rhombohedral LaAlO3 (R-3c), Si on Al's site, charge +1, atom: O with 1 Si at 1.81 Å, 1 Al at 2.00 Å and 4 La at 2.54 to 2.86 Å, 1.8 Å from the defect
functional: HSE06 ΔSCF on r2SCAN geometries
remark: such values missed their lab check
core-level O 1s binding-energy shift (relative to the perfect crystal): 0.48 eV

reaction Ru(tmm)(CO)* → Ru(tmm)* + CO* on Al-terminated RuAl(100), tmm: trimethylenemethane
functional: rev-vdW-DF2
remark: this method puts whole depositions too far uphill
reaction energy (each species adsorbed separately): 1.40 eV

YAlGe (Cmcm), r2SCAN structure, axes a < c < b
functional: PBEsol
mean Fermi velocity: 6.97 ×10⁵ m/s

CH3OH on W(110)
functional: r2SCAN+rVV10//rev-vdW-DF2
remark: the same calculation in rev-vdW-DF2 missed its lab check
adsorption energy (negative if bound): -1.05 eV
formation energy (against CH4(g), H2O(g) and H2(g)): 0.23 eV

a-Al2O3 with a surface OH coverage of 7.2 per nm², reaction Mo(CO)6 → Mo(CO)5* + CO at a full inhibitor layer of 2,2,6,6-tetramethyl-3,5-heptanedione (enol) (bound by Hthd + OH* → C11H19O2* + H2O; 1.8 per nm²), 1.11 nm² periodic slab, gas held at 10 Pa
functional: transition-state theory on rev-vdW-DF2//r2SCAN+rVV10
remark: not checked against measurements; a structure isn't fully relaxed; from a constrained structure, not a true saddle; one patch of a glass that a learned potential made; the slab has a lower form; with estimated vibrations
log10 of the rate constant of the reaction from the adsorbed state in s⁻¹ (250 °C): -36.2

beta-Si3N4, As atom occupying a Si lattice site, total spin moment of 0 μB in the +1 charge state and 1 μB in the 0 charge state
functional: HSE06 + one-dimensional multiphonon theory
remark: one charge is never the lowest (negative U); such values missed their lab check badly, and real capture can be far faster
direct multiphonon capture cross-section at 300 K (hole capture at charge 0): 1.2e-21 cm²
direct multiphonon capture cross-section at 150 K (hole capture at charge 0): 4.6e-22 cm²
direct multiphonon capture cross-section at 450 K (hole capture at charge 0): 5.6e-21 cm²
direct multiphonon capture coefficient at 300 K (hole capture at charge 0): 1.4e-14 cm³/s
activation energy of the capture cross-section near 300 K (hole capture at charge 0): 0.07 eV

Mg/Hf co-doped zinc-blende Al0.67Sc0.33N (2.08% Mg and 2.08% Hf, as fractions of cation sites), fully relaxed Al30Sc16HfMgN48 supercell, one special quasi-random structure
functional: r2SCAN+rVV10
remark: not checked against measurements
energy relative to the wurtzite phase: 117.6 meV per formula unit

gaseous TaMe3⁻, doublet, anion of: trimethyltantalum
functional: ωB97X-D3(BJ)
remark: a ground state's spin is unsure
Hirshfeld charge on the Ta atom: 0.08 e
Hirshfeld charge on each methyl ligand: -0.36 e
Hirshfeld spin population on the Ta atom: 0.94
lowest Hirshfeld spin population on one methyl ligand: 0.00
highest Hirshfeld spin population on one methyl ligand: 0.03

amorphous InGaZnO4 surface at a coverage of 6.9 OH per nm², C atom (bonded to H, 2 C and Hf; one of 5 alike) of intact adsorbed HfCp(NMe2)3, surface coverage 0.86 nm⁻²
functional: r2SCAN ΔSCF on r2SCAN+rVV10 geometries
remark: not checked against measurements; one small patch, and a learned potential made the glass; the surface is metastable, as it has a lower form
core-level C 1s binding-energy shift (relative to C bonded to H, 2 C and Hf in gaseous HfCp(NMe2)3): -0.41 eV
initial-state part of the C 1s shift (relative to C bonded to H, 2 C and Hf in gaseous HfCp(NMe2)3): 0.54 eV
final-state (screening) part of the C 1s shift (relative to C bonded to H, 2 C and Hf in gaseous HfCp(NMe2)3): -0.95 eV

Si (Fd-3m), interstitial Si at the 30° Shockley partial, Burgers vector 1/6⟨112⟩, line along ⟨110⟩, glide plane (111), core structure: glide set, with its core atoms paired along the line, one defect per 15.4 Å of line
functional: HSE06 on r2SCAN geometries
remark: the same calculation in r2SCAN missed its lab check
binding energy to the dislocation (positive if they attract, Fermi level 0.16 eV above the valence band): 0.78 eV
binding energy to the dislocation (positive if they attract, Fermi level 1.11 eV above the valence band): 1.64 eV

Si–O bond cleavage in SiF3-OSiH3 (a cluster model of SiO2) by H3PO4 in aqueous solution, microsolvated by 3 extra waters, 1 mol/L etchant, associative route
functional: B3LYP-D4/C-PCM
remark: this method missed its lab check
Gibbs energy rise at 25 °C (between the two points that set ωB97M-V's barrier): 52.4 kJ/mol

4H-SiC (P63mc), Zn atom occupying a Si lattice site, 4H polytype, charge +1, spin 3/2, on the hexagonal site of Si, about C3v symmetry, nucleus: C with 4 Si at 1.88 to 1.90 Å, 2.95 Å from the atom with the most spin, mean of 3 alike
functional: r2SCAN on HSE06 geometries
remark: in a test radical the isotropic part was over 25% off the all-electron value
isotropic ¹³C hyperfine coupling a: 3.65 MHz
axial ¹³C hyperfine coupling b (A∥ = a + 2b): 1.66 MHz

CoSi2(111) (bare, Si-Co-Si termination), surface Si atom (bonded to 3 Co and 3 Si, and to Br of the adsorbate; level with the adsorbate-free surface's top heavy atom) beside reacted HBr (split into Br (on Co and Si) and H (on Co)), surface coverage 0.91 nm⁻²
functional: r2SCAN+rVV10
remark: other products may be lower
shortest bond length Si-Co: 2.22 Å
longest bond length Si-Co: 2.31 Å
shortest bond length Si-Si: 2.58 Å
longest bond length Si-Si: 2.59 Å
bond length Si-Br (to the adsorbate): 2.35 Å

gaseous LaF, name: lanthanum monofluoride
functional: ωB97X-D3(BJ)
zero-point energy: 0.034 eV
harmonic wavenumber: 556 cm-1

Ta(CH3C(CH2)(CH3)N)(N(CH3)2)3 adsorbed on N-terminated ε-TaN(10-11)
functional: rev-vdW-DF2
longest C-N bond length within the adsorbate: 1.49 Å

C_Si defect near the polar-face SiO2/4H-SiC interface, 0.8 Å into the 4H-SiC from interface 1, the Si face, (0001), of 4H-SiC against SiO2, at a site bonded to 3 C + 1 O
functional: HSE06
remark: one site in one model
net spin moment (charge state -1): 1 μB
length of the C atom's shortest bond, to C (charge state -1): 1.582 Å
intrinsic atomic orbital (IAO) charge of the C atom (charge state -1): -0.74 e
largest Hirshfeld spin of one atom, on C (charge state -1): 0.50 μB

Al3Sc (Pm-3m), P migration by the interstitial mechanism, at the highest saddle for diffusion in three dimensions, P next to 3 Al and 2 Sc
functional: r2SCAN
Bader charge of P: -2.42 e
Bader volume of P: 24.0 Å³

Y single atom + V_S(top) in free-standing 1H-TaS2 monolayer, at the saddle point for penetration through the sheet
functional: rev-vdW-DF2
deformation energy of the sheet: 5.11 eV

an isolated pair of neutral Ge and Sn atoms, lowest electronic state found, classical scattering by the repulsive part of the potential, Ge striking Sn at rest, by laboratory energy
functional: scalar-relativistic r2SCAN
remark: not checked against measurements
nuclear stopping cross section (at 161 eV): 341 eV Å²
nuclear stopping cross section (at 484 eV): 663 eV Å²
nuclear stopping cross section (at 1612 eV): 1240 eV Å²
nuclear stopping cross section (at 4835 eV): 1950 eV Å²

bare Mo(110) versus hydroxylated monoclinic ZrO2(-111), with 4.5 bridging OH per nm², initial uptake of MoO2Cl2 after the inhibitor acetylacetone (enol) (100 Pa; a layer with a one-molecule gap in each cell wherever it stays), precursor at 10 Pa
functional: transition-state theory on rev-vdW-DF2//r2SCAN+rVV10 (no better than guessing on published processes)
remark: this method missed its lab check on sticking probabilities; first steps on ideal surfaces, not a film's selectivity; the limits are for a further step that takes 1 s or no time; this approach missed its lab check on selectivity; uptake on Mo(110) may be too high; uptake on ZrO2 is rough
lower limit of log10 of the uptake rate on Mo(110) over that on ZrO2 (550 °C): -4.4
upper limit of log10 of the uptake rate on Mo(110) over that on ZrO2 (550 °C): 0.0

reaction CpH* → (Cp)* + H* on Si-terminated MnP-type RhSi(011) (axes b < a < c)
functional: RPBE//rev-vdW-DF2
activation barrier from the adsorbed reactant: 1.18 eV
energy of the transition state relative to the gas-phase reactant: 0.54 eV

hydrolytic cleavage of the Si–O bond in aqueous Si(OH)3-OH, associative route in pure H₂O, 3 explicit waters in addition to the reactants
functional: r2SCAN-D4/SMD//B3LYP-D4
remark: this method missed its lab check; in ωB97M-V/SMD it lies below a neighboring minimum, so is no barrier from that side
Gibbs energy of the first transition state relative to the separated reactants (Si-O forms, 25 °C): 54.2 kJ/mol
Gibbs energy of the second transition state relative to the separated reactants (2 H transfers, 25 °C): 73.9 kJ/mol
Gibbs energy of the third transition state relative to the separated reactants (2 H transfers, 25 °C): 73.8 kJ/mol

gas-phase reaction SeMe2 + H2O → SeMe(OH) + CH4
functional: transition-state theory on CCSD(T)//PBE0-D3(BJ)
remark: not checked against measurements; the barrier from the reactants' complex may be much higher
log10 of the rate per molecule in s⁻¹ under 100 Pa of the co-reactant (200 °C): -36.7
log10 of the rate per molecule in s⁻¹ under 100 Pa of the co-reactant (300 °C): -29.8
log10 of the rate per molecule in s⁻¹ under 100 Pa of the co-reactant (400 °C): -24.8

gas-phase dissociative ionization e⁻ + GeHMe3 → GeMe3⁺ + H + 2 e⁻
functional: PBE0-D3(BJ)//ωB97X-D3(BJ)
remark: not checked against measurements
thermochemical threshold energy at 0 K: 9.76 eV